Formula  Space group  Case  Theory  Result
Cd2 S2 Se1 Te1 Zn2  P-4  superlattice, 2/2 stacking  HSE  theoretical density 5.090 g/cc; mean NN distance 2.486 angstrom; a 5.872 angstrom; c-axis lattice parameter 11.85 angstrom; average distance from Zn to its 4 nearest neighbors 2.480 angstrom; average distance from Cd to its 4 nearest neighbors 2.633 angstrom
Sr3Ca3Sn2O (strontium calcium tin oxide)  P-3m1  superlattice, 2/2 stacking  GGA-PBEsol  theoretical density 4.165 g/cc; mean NN distance 2.689 angstrom; a 7.086 angstrom; c-axis lattice parameter 11.67 angstrom; mean nearest-neighbor distance dNN(Ca) 2.407 angstrom; mean nearest-neighbor distance dNN(Sr) 2.522 angstrom
As2 Ca2 Eu1 Mg2 P2 Sr1  Cm  superlattice, 1/1 stacking  GGA-PBEsol  theoretical density 3.885 g/cc; mean NN distance 2.720 angstrom; a 16.24 angstrom; b 4.264 angstrom; c-axis lattice parameter 7.165 angstrom; cell angle beta (conventional cell) 91.05 deg
InAg3Sb (indium silver antimonide)  Pmmn  -  r²SCAN  theoretical density 8.874 g/cc; mean NN distance 2.896 angstrom; a 3.320 angstrom; b 5.849 angstrom; c-axis lattice parameter 10.80 angstrom; average distance from Ag to its 9 nearest neighbors 2.951 angstrom